Computed values

harmonic transition-state theory on RPBE//rev-vdW-DF2 run on RuH(PF₃)₃* dissociation to RuH(PF₃)₂* + PF₃* on RuAl(100)-Al (remark: an adsorbate has partly split; only an estimate, as no saddle converged) finished: log10(k_rev/s⁻¹) at 300 °C, per site at unit coverages = -3.5
harmonic transition-state theory on optB88-vdW//rev-vdW-DF2 run on *TiI₄ + *H → *TiI₃ + *HI on the mixed N/Ti-terminated TiN(100) surface (remark: the same calculation in rev-vdW-DF2 missed its lab check on barriers; a lower path, on which other bonds change too, may exist; DFT didn't follow the whole path) finished: log10(k_rev/s⁻¹) at 300 °C, per site at unit coverages = 7.2